Cl⁻ formation from gaseous TiCl3(NC4H8) by electron-induced ion-pair dissociation, leaving TiCl2(NC4H8)⁺, ligand: pyrrolidino by PBE0-D3(BJ)//ωB97X-D3(BJ) (remark: not checked against measurements) → thermochemical threshold at 0 K 8.02 eV
rutile MgF2, iron-on-magnesium substitution (Fe_Mg) by HSE → shortest Fe–F separation, defect charge +1 1.93 Å, displacement of Fe from the lattice site in charge state +1 0.00 Å, shortest Fe–F separation, defect charge 0 2.01 Å, displacement of Fe from the lattice site in charge state 0 0.00 Å, shortest Fe–F separation, defect charge -1 2.11 Å, displacement of Fe from the lattice site in charge state -1 0.00 Å
NH3/Rh(211) by detailed balance with unit sticking on optB88-vdW//rev-vdW-DF2 (remark: the same calculation in rev-vdW-DF2 missed its lab check on binding energies) → lg(k_des/s⁻¹) at T = 200 °C 3.0, lg(k_des/s⁻¹) at T = 300 °C 5.0, lg(k_des/s⁻¹) at T = 400 °C 6.4
calcium- and titanium-codoped wurtzite GaN, with 16.7% and 16.7% of cation sites occupied, respectively, (0001) film, equibiaxial strain -2%, one SQS realization, cell contents Ga32Ca8Ti8N48 by r²SCAN (remark: not checked against measurements) → unit-cell dimension a 3.240 Å, c 5.351 Å
isolated Mn⁰–Kr⁰ atom pair, lowest-energy state found, μ > 0 for Kr(δ+) polarity by scalar-relativistic r²SCAN → dipole moment with the atoms 3.25 Å apart 1.20 D, dipole moment with the atoms 3.5 Å apart 0.77 D, dipole moment with the atoms 3.75 Å apart 0.45 D
the reaction HCOOH* → COOH* + H* on Ni(111) by rev-vdW-DF2 (remark: this method missed its lab check) → reaction barrier measured from the adsorbed reactant 0.52 eV, transition-state energy referenced to the vapour-phase reactant -0.15 eV
sapphire (Al2O3), nitrogen-hydrogen pair (N_O–H_i), charge 0, C1 symmetry, local vibrational mode: the 2nd highest of 3, a bend or wag of H across its bond to N by r²SCAN → KE(defect H)/KE(mode) 0.96, angle between the c axis and the displacement of the defect H atom 49 deg
a single Cu adatom on Cu(100) with a quarter monolayer of Cl by r²SCAN+rVV10 (remark: the added element's arrangement is assumed) → shortest distance to an Cl atom at the most stable adsorption site 2.17 Å, height above the topmost atom of the clean surface at the most stable adsorption site 0.18 Å, Bader charge at the lowest-energy site 0.50 e, abs(μ_spin) on the adatom (Hirshfeld, lowest site) 0.00 Bohr magnetons
orthorhombic In9 La11 Ni4 [Cmmm, orthorhombic], r2SCAN-optimized geometry with lattice parameters c < a < b by r²SCAN + Boltzmann transport with a constant mean free path (remark: not checked against measurements) → [ρ(B) − ρ(0)]/ρ(0) (orbital, B ⊥ J, mean of three axes, Bλ = 100 T nm) 5.3 %, [ρ(B) − ρ(0)]/ρ(0) (orbital, B ⊥ J, mean of three axes, Bλ = 1000 T nm) 110 %, longitudinal orbital MR ratio [ρ(B) − ρ(0)]/ρ(0) at Bℓ = 100 T nm, three-axis mean 2.3 %, longitudinal orbital MR ratio [ρ(B) − ρ(0)]/ρ(0) at Bℓ = 1000 T nm, three-axis mean 24 %
bare Mo(110), reaction [O]* + Mo(CO)6 → [O]Mo(CO)5* + CO at a full inhibitor layer of pivalic acid (bound by tBuCOOH → C5H9O* + O* + ½ H2; 2.6 per nm²), 1.54 nm² cell, gas at 10 Pa by transition-state theory on rev-vdW-DF2//r²SCAN+rVV10 (remark: not checked against measurements; with estimated vibrations) → kB T² d ln k_des/dT for the gaseous product at 250 °C 1.43 eV, log10 k_des (k_des in s⁻¹) for the gaseous product at 250 °C 5.3
amorphous In-Ga-Zn oxide (In:Ga:Zn = 1:2:1), O atom (bonded to 1 In and 2 Ga; 2.71 Å from the defect) at an O vacancy holding one H (charge -1; as H on metal; the missing O was bonded to 3 In and 1 Ga; nearest metals Ga at 2.3 Å, In at 2.3 Å, In at 2.4 Å, In at 2.5 Å and Zn at 3.1 Å) by r²SCAN (remark: such values missed their lab check; a learned potential made the glass; it may ionize in a larger cell; metals trap two of the electrons, and in HSE06 such forms are almost never as stable as charge +1; includes a lasting rearrangement of the glass) → ¹⁷O quadrupole coupling C_Q (eQV_zz/h) 5.84 MHz, quadrupole asymmetry parameter η 0.13
polar Pca2₁ ZrO2 containing Er on 6.25% of cation sites together with compensating O-site vacancies on 1.56% of O sites, (001) film, equibiaxial strain +2%, one SQS realization, cell contents Zr30Er2O63 by DFT-LDA (remark: not checked against measurements; 4f levels left out) → calculated band gap (counting any defect levels) 3.28 eV
a-In–Ga–Zn–O with cation ratio In:Ga:Zn = 2:1:1, O atom (neighbours In at 2.15 Å (which has 5 O), In at 2.18 Å (5 O), In at 2.21 Å (6 O), In at 2.22 Å (5 O); 2.6 Å from the defect) at an O vacancy (charge +1; the missing O was bonded to 3 In and 1 Zn; nearest metals In at 2.0 Å, Zn at 2.1 Å, In at 2.3 Å, In at 2.3 Å and In at 3.7 Å) by LAK on r²SCAN geometries (remark: a learned potential made the glass; it may ionize in a larger cell; this form is never the stable one in HSE06) → spin-up minus spin-down s-electron count in the atomic PAW sphere 0.008 electrons, p-orbital spin population in the atom's PAW sphere 0.031 electrons
near-interface As dangling bond back-bonded to one Al, one Ga and one In in Al$_{2}$O$_{3}$/As-terminated In$_{0.5}$Ga$_{0.5}$As(001), 1.1 Å into the In0.5Ga0.5As from interface 1, the upper As-terminated (001) face of In0.5Ga0.5As against Al2O3, total charge 0, reaction: among the atoms of As• + H2O, a step that breaks O-H and forms As-H by HISS + transition-state theory with a kT/h prefactor (remark: one path at one site in one model; a more direct path may be much lower; may include a change elsewhere in the stack; not checked against measurements) → log10 of the forward rate constant (s⁻¹) from the ZPE-corrected barrier at 125 °C 8.9, log10 of the forward rate constant (s⁻¹) from the ZPE-corrected barrier at 400 °C 10.7
Si dangling bond (backed by three N) with added Cl near the interface of SiO2 on Si3N4, d_int = 6.8 Å (in a-Si3N4, from interface #1) by HISS (remark: one site in one model; shallow levels aren't counted; a lower structure may be missing; the passivant doesn't stay bonded at the defect; the defect moves or rebonds away from this site) → most stable defect charge state with the Fermi energy at the amorphous Si3N4 valence-band edge 2 e, most stable charge state when EF lies at the CBM of a-Si3N4 0.00 e
Ge-I, nickel substitutional (Ni_Ge), M_tot = 2 μ_B at q = 0, M_tot = 1 μ_B at q = -1 by HSE (remark: the spin is unsure; such values missed their lab check) → effective phonon energy at charge 0, 0/-1 configuration coordinate 7 meV, reorganisation energy λ for q = -1, starting at the q = 0 equilibrium geometry 0.13 eV, electron–phonon coupling strength (Huang–Rhys factor) in charge state -1, from the geometry of charge state 0 13, effective phonon energy at charge -1, 0/-1 configuration coordinate 11 meV